DFT results

Compound; System; Method; Remark; QTAIM charge of the reacting Ru atom at the transition state [e]; QTAIM charge of the reacting C atom at the transition state [e]; QTAIM charge of the reacting H atom at the transition state [e]
Ru(0001), with a quarter layer of O in hcp hollows (2×2); "reaction Ru(EtCp)2 → C14H17Ru* + H* (by C-H scission, on the surface's metal atoms; Ru(EtCp)2 = bis(ethylcyclopentadienyl)ruthenium) at a full inhibitor layer of (dimethylamino)trimethylsilane (bound by SiMe3(NMe2) → SiC3H9* + C2H6N*; 1.1 per nm²), 1.76 nm² cell"; r²SCAN+rVV10; the inhibitors move aside, over an unknown barrier; 0.31; -0.34; 0.05